First-principles data

atomic O adsorbed on α-cristobalite SiO2(101) with 4.9 single silanols per nm², coverage of 0.61 × 10¹⁴ cm⁻² by r2SCAN+rVV10 (remark: at best metastable, as a reacted form is lower in r2SCAN+rVV10; a bond of the surface opens) => deformation energy of the surface 3.61 eV, interaction energy of the deformed adsorbate and surface -4.77 eV, nonlocal dispersion term of the adsorption energy -0.08 eV, zero-point energy change on adsorption 0.10 eV, highest harmonic wavenumber of the adsorbate 968 cm-1
HfCl4 adsorbed on aminated monoclinic HfO2(001), with 3.8 bridging NH2 and 3.8 bridging OH per nm², coverage 0.95 × 10¹⁴ cm⁻², molecular state by r2SCAN+rVV10 (remark: the surface is metastable, as it has a lower form) => deformation energy of the surface 0.99 eV, deformation energy of the adsorbate 1.51 eV, interaction energy of the deformed adsorbate and surface -4.91 eV, nonlocal dispersion term of the adsorption energy -0.62 eV, zero-point energy change on adsorption 0.03 eV, highest harmonic wavenumber of the adsorbate 365 cm-1